Simulation summary

HSE06 on r2SCAN+rVV10 geometries run on HfS2 (P-3m1) with P on 5.56% of the S sites (1.7×10²¹ cm⁻³), ordered uncharged dopants in a bulk layered crystal, r2SCAN+rVV10-optimized lattice of the undoped material, spin-orbit effects ignored (remark: not checked against measurements; one dopant per cell can't show mixed charge states) finished: host-band free-carrier count per dopant = 0.00